Simulation summary

Si(100)-(2×1), with one H on each dimer atom, carrying the product of Mo(PhEt)2 → Mo(PhEt)* + PhEt (with further changes of bonds), reaction MoH2(PhEt)* + H2 → MoH2(H2)* + PhEt, supercell area of 1.18 nm² by optB88-vdW//r²SCAN+rVV10 (remark: not checked against measurements; a lower path may exist; the precursor's own reaction is doubtful; the products lie above the transition state) → activation barrier (from the adsorbed state) 1.76 eV, transition-state energy (relative to the separated reactants) 1.67 eV
Ge(100)-2×1:H, with a single H on every dimer atom, reaction Ge-H* + Ru(tmm)(CO)3 → Ge-Ru(CO)3(tmm·H)* (Ru(tmm)(CO)3 = tricarbonyl(trimethylenemethane)ruthenium), supercell area of 1.28 nm² by rev-vdW-DF2//r²SCAN+rVV10 (remark: r2SCAN+rVV10 missed its lab check on barriers) → activation barrier (from the adsorbed state) 1.28 eV, transition-state energy (relative to the separated reactants) 0.93 eV
amorphous Al2O3 with 7.2 OH per nm², carrying the product of O-H* + MoCp2H2 → O-MoH2(C5H5)* + CpH, reaction MoH2(C5H5)* + H2 → MoH3(C5H5)* + H* (with that H on an atom that held the fragment), supercell area of 1.11 nm² by optB88-vdW//r²SCAN+rVV10 (remark: not checked against measurements; one patch of a glass that a learned potential made; the slab has a lower form) → activation barrier (from the adsorbed state) 1.24 eV, transition-state energy (relative to the separated reactants) 1.10 eV, reaction energy (from the separated reactants to the adsorbed products) 0.59 eV
amorphous WO3 surface bearing 4.1 OH groups per square nanometer, a model of the native oxide on W metal, reaction O-H* + Ru(chd)(CO)3 → O-Ru(CO)3(chd·H)* (Ru(chd)(CO)3 = tricarbonyl(1,3-cyclohexadiene)ruthenium), supercell area of 1.46 nm² by rev-vdW-DF2//r²SCAN+rVV10 (remark: r2SCAN+rVV10 missed its lab check on barriers; a higher saddle may lie on the way; one patch of a glass that a learned potential made) → activation barrier (from the adsorbed state) 0.72 eV, transition-state energy (relative to the separated reactants) 0.08 eV
hydroxylated m-HfO2(-111) (2.3 terminal OH/nm², 2.3 bridging OH/nm²), reaction Hf(NEtMe)4 → Hf(NEtMe)3* + NEtMe* (with further changes of bonds; Hf(NEtMe)4 = tetrakis(ethylmethylamido)hafnium), supercell area of 1.31 nm² by ωB97M-V//r²SCAN+rVV10 (remark: r2SCAN+rVV10 missed its lab check on barriers; crowded by its periodic images) → activation barrier (from the adsorbed state) 0.75 eV, transition-state energy (relative to the separated reactants) -2.02 eV
Ru(0001) (clean surface), reaction [C5H14NSi]* + Ta(NtBu)(NMe2)3 → NMe2* + [C5H14NSi]Ta(NtBu)(NMe2)2* (Ta(NtBu)(NMe2)3 = (tert-butylimido)tris(dimethylamido)tantalum) at a full inhibitor layer of (dimethylamino)trimethylsilane (bound by SiMe3(NMe2) → SiC5H14N* + ½ H2; 1.9 per nm²), supercell area of 1.57 nm² by optB88-vdW//r²SCAN+rVV10 (remark: not checked against measurements; from a constrained structure, not a true saddle) → activation barrier (from the adsorbed state) 3.04 eV
amorphous Si2N2O with 1.7 NH2, 3.4 OH and 3.4 NH per nm², reaction N-H* + Hf(OtBu)4 → N-Hf(OtBu)3* + tBuOH (Hf(OtBu)4 = tetrakis(tert-butoxo)hafnium), 1.18 nm² cell by ωB97M-V//r²SCAN+rVV10 (remark: r2SCAN+rVV10 missed its lab check on barriers; a lower, reacted state exists; crowded by its periodic images; its edge-sharing tetrahedra may be unusually reactive; one patch of a glass that a learned potential made; the slab has a lower form) → activation barrier (from the adsorbed state) 0.78 eV
disordered RuO2 on Ru(0001) with an OH density of 3.8 nm⁻² (ruthenium native-oxide model), reaction Ta(NMe2)5 → C10H29N5Ta* + H* (by C-H scission; Ta(NMe2)5 = pentakis(dimethylamido)tantalum), supercell area of 1.57 nm² by r²SCAN+rVV10 (remark: this method missed its lab check on barriers; one patch of a glass that a learned potential made; other bonds change too) → activation barrier (from the adsorbed state) 0.73 eV, transition-state energy (relative to the separated reactants) -1.78 eV
Co(0001) (clean surface), reaction Ru(acac)2(CO)2 → Ru(acac)(CO)2* + acac* (Ru(acac)2(CO)2 = bis(acetylacetonato)dicarbonylruthenium), supercell area of 1.47 nm² by optB88-vdW//r²SCAN+rVV10 (remark: r2SCAN+rVV10 missed its lab check on barriers; a higher saddle may lie on the way; crowded by its periodic images; the adsorbed molecule has a nearly broken bond) → activation barrier (from the adsorbed state) 0.81 eV
bare TiN(100), reaction [C4H10N]* + Mo(CO)6 → [C4H10N]Mo(CO)5* + CO at a full inhibitor layer of butylamine (bound by BuNH2 → C4H10N* + ½ H2; 5.6 per nm²), 1.78 nm² cell by optB88-vdW//r²SCAN+rVV10 (remark: not checked against measurements; from a constrained structure, not a true saddle; its electronic state is in doubt) → activation barrier (from the adsorbed state) 4.01 eV
amorphous InGaZnO4 with 6.9×10¹⁴ OH/cm², reaction O-H* + MoOCl4 → O-MoOCl3* + HCl, supercell area of 1.16 nm² by r²SCAN+rVV10 (remark: this method missed its lab check on barriers; a higher saddle may lie on the way; an unconfirmed saddle; includes a rearrangement of the surface; one patch of a glass that a learned potential made; the adsorbed molecule has a nearly broken bond; the slab has a lower form) → activation barrier (from the adsorbed state) 1.76 eV
chlorine-passivated Si0.5Ge0.5(100)-(2×1) surface with a single Cl on every dimer atom, reaction Cl* + SiH3Cl → H* + SiH2Cl2, supercell area of 1.22 nm² by rev-vdW-DF2//r²SCAN+rVV10 (remark: r2SCAN+rVV10 missed its lab check on barriers; one random arrangement of the alloy) → activation barrier (from the adsorbed state) 1.33 eV, transition-state energy (relative to the separated reactants) 1.15 eV